DFT results

WC predicts that SrMn₂NAs (space group Cmcm) (remark: doubtful: the gap is so narrow that the bands may be crossed or inverted) has a theoretical energy band gap of 0.10 eV.

DD-RSH-CAM gives AgBS₂ (space group I4̄2d) a theoretical energy band gap of 3.41 eV.

PBE0 gives MgYInSiO6 (space group R3) a theoretical energy band gap of 5.11 eV.

DD-RSH-CAM gives HRhS₂ (space group Pmn2₁) ((010) in-plane biaxial strain of -1%) (remark: doubtful: the k-points may have missed a band edge, or a crossing of bands) a theoretical energy band gap of 1.59 eV.

B1WC predicts that YScIn₂N₄ (space group I4̄m2) (ε_biax = +4.5% in the (001) plane, all other strains zero) has a theoretical energy band gap of 1.81 eV.

r2SCAN+D3(BJ) predicts that orthorhombic-II zirconium oxide has a theoretical energy band gap of 3.45 eV. When ZrO2 (phase not stated) is measured, the band gap is 5.6 eV.

BEEF-vdW gives Sc5Ga3N8 (space group Immm) a theoretical energy band gap of 0.76 eV.

HSE predicts that Cd₂MgHg₂ZnS₆ (space group Cm) ((001) in-plane biaxial strain of -3%) has a theoretical energy band gap of 1.82 eV.

SCAN gives CdPb2S3 (space group Immm) (+1.6% biaxial strain in the (001) plane) a theoretical energy band gap of 0.82 eV.

HSE predicts that ZrPdAuSn (space group F4̄3m) has a theoretical energy band gap of 0.00 eV.

DFT-LDA gives Ga₂CS (space group I4̄2d) a theoretical energy band gap of 1.66 eV.

DFT-LDA predicts that InCdGaF₆ (space group P312) ((0001) in-plane biaxial strain of +3.6%) has a theoretical energy band gap of 2.29 eV.